crystal & space group & system & theory & result \\
\hline
MgO2Zn & P-4m2, no. 115 & under biaxial strain of +1.6% in the (100) plane & PW91 & volume 13 Å³/atom \\
RuCu & P-6m2 & - & PET-OMAD-S (machine-learned potential) & volume 13 Å³/atom \\
Cd2SSe & P3m1 & - & PET-OMAD-S (machine-learned potential) & elastic constant C44 13.51 GPa; Poisson's ratio (Hill average) 0.372; longitudinal speed of sound in a polycrystal 3.777 km/s; transverse speed of sound in a polycrystal 1.705 km/s; elastic Debye temperature 192.3 K \\
CHf2O & P-3m1, no. 164 & - & DFT-PBEsol & density 13.38 g/cm³; mean distance to the nearest neighbour 2.260 Å; lattice constant a 3.158 Å; lattice constant c 5.533 Å; mean distance from the O site to its 6 nearest neighbours 2.350 Å \\